DFT results

With DFT-r2SCAN, we obtain for Hf2NbN3 (P-3m1) a density of states N(E) averaged over approximately EF ± 0.2 eV of 0.302 states/eV per atom.
Calculations on SrCaAl2O6 (#123) (uniaxial strain ∥ [001]: -0.75%) with DFT (LDA) yield a density of states N(E) averaged over approximately EF ± 0.2 eV of 0.639 states/eV per atom.